First-principles data

Ge2MnSe4 (R-3m); r²SCAN+rVV10; net spin moment 0.00 μB/atom
CuIr2O6 (P321); r²SCAN; net spin moment 0.26 μB/atom
FeGeMn (Pnma); r²SCAN; net spin moment 1.80 μB/atom
GdOSe2V (C2/m); r²SCAN; net spin moment 0.00 μB/atom
AgCr2Te4 (Fd-3m); r²SCAN+rVV10; net spin moment 0.81 μB/atom
O6PuSr2U (P2_1/c); r²SCAN+U; net spin moment 0.60 μB/atom
ZrNiRhIn (F-43m); r²SCAN; net spin moment 0.00 μB/atom
Mn4Sc4Si7 (I4/mmm); r²SCAN; net spin moment 0.00 μB/atom